Ca2Zn4SnGe3 in P-4m2 by r2SCAN → principal EFG component V_zz at the Ca site 1.11 ×10²¹ V/m², η_Q(Ca) 0.10, magnitude of C_Q(Ca) 1.09 MHz, frequency of the uppermost Ca NQR line 0.234 MHz, principal EFG component V_zz at the Sn site -14.7 ×10²¹ V/m², η_Q(Sn) 0.00
AcO(OH) in #4 by r2SCAN → principal EFG component V_zz at the Ac site 11.8 ×10²¹ V/m², η_Q(Ac) 0.76, principal EFG component V_zz at the H site 4.05 ×10²¹ V/m², η_Q(H) 0.05, magnitude of C_Q(H) 0.280 MHz, frequency of the uppermost H NQR line 0.213 MHz
BaHfBi2 in R-3m by r²SCAN+rVV10 → principal EFG component V_zz at the Ba site -2.53 ×10²¹ V/m², η_Q(Ba) 0.00, magnitude of C_Q(Ba) 14.4 MHz, frequency of the uppermost Ba NQR line 7.22 MHz, principal EFG component V_zz at the Hf site -5.05 ×10²¹ V/m², η_Q(Hf) 0.00
Ta5Mn in #65 by r2SCAN → principal EFG component V_zz at the Mn site 2.33 ×10²¹ V/m², η_Q(Mn) 0.18, magnitude of C_Q(Mn) 18.6 MHz, frequency of the uppermost Mn NQR line 5.54 MHz